{"compound": "cubic yttria", "system": "substitutional scandium on the yttrium site, charge +1, spin 1/2, on the Y site with 6 O at a mean 2.28 Å, about C1 symmetry, nucleus: Sc with 6 O at 2.07 to 2.29 Å, part of the defect, 2.29 Å from the atom with the most spin", "method": "PBEsol on HSE06 geometries", "remark": "transition-metal guests' couplings missed their lab check", "isotropic ⁴⁵Sc hyperfine coupling a [MHz]": -7.55, "axial ⁴⁵Sc hyperfine coupling b (A∥ = a + 2b) [MHz]": 0.38}
{"compound": "ordered Hf0.5Zr0.5O2", "space_group": "Pc", "system": "complex formed by substitutional scandium on the hafnium site and substitutional scandium on the hafnium site, polar orthorhombic phase, Hf and Zr in alternate (001) planes, charge -1, spin 1/2, about C1 symmetry, nucleus: Sc with 7 O at 2.06 to 2.30 Å, part of the defect, 2.25 Å from the atom with the most spin", "method": "HSE06 hybrid DFT", "remark": "transition-metal guests' couplings missed their lab check; this charge is never the stable one", "isotropic ⁴⁵Sc hyperfine coupling a [MHz]": -11.2, "axial ⁴⁵Sc hyperfine coupling b (A∥ = a + 2b) [MHz]": 0.47}
{"compound": "monoclinic zirconium dioxide", "system": "complex formed by substitutional scandium on the zirconium site and substitutional carbon on the oxygen site, charge 0, spin 1/2, on the O site with 3 Zr at a mean 2.09 Å, about C1 symmetry, nucleus: Sc with 6 O at 2.07 to 2.26 Å and 1 C at 2.30 Å, part of the defect, 2.3 Å from the atom with the most spin", "method": "PBEsol on HSE06 geometries", "remark": "transition-metal guests' couplings missed their lab check; this charge is never the stable one", "isotropic ⁴⁵Sc hyperfine coupling a [MHz]": -0.61, "axial ⁴⁵Sc hyperfine coupling b (A∥ = a + 2b) [MHz]": 6.24}